Calculations on a C atom (in C5H2F6O2; bonded to 3 F and C; one of 2 alike) of reacted hexafluoroacetylacetone (enol) (turned into C6H5F6O2 (with CH3 from the slab, on Si)) on α-cristobalite SiO2(101) with 2.4 OSiMe3 and 2.4 OH per nm² (coverage 0.61 per nm²) with r2SCAN ΔSCF on r2SCAN+rVV10 geometries (remark: not checked against measurements; one of several forms of this termination; other products may be lower) yield a core-level C 1s binding-energy shift (relative to C bonded to 3 F and C in gaseous Hhfac, 1.32, 1.34, 1.35 and 1.54 Å from its heavy neighbours) of -1.52 eV, an initial-state part of the C 1s shift (relative to C bonded to 3 F and C in gaseous Hhfac, 1.32, 1.34, 1.35 and 1.54 Å from its heavy neighbours) of -1.03 eV and a final-state (screening) part of the C 1s shift (relative to C bonded to 3 F and C in gaseous Hhfac, 1.32, 1.34, 1.35 and 1.54 Å from its heavy neighbours) of -0.49 eV.